When polar o-ZrO$_{2}$ with 6.25% of the cations replaced by Sc and 1.56% of the O sites left vacant as compensation ((111) film, -2% biaxial strain, Zr$_{30}$Sc$_{2}$O$_{63}$ SQS cell, single domain, axis 1 = long axis, axis 3 ∥ P (fluorite reference)) is calculated with r²SCAN+rVV10 (remark: not checked against measurements), the elastic stiffness coefficient c44 (Voigt notation) is 84 GPa, the elastic stiffness coefficient c55 (Voigt notation) is 90 GPa and the elastic stiffness coefficient c66 (Voigt notation) is 123 GPa.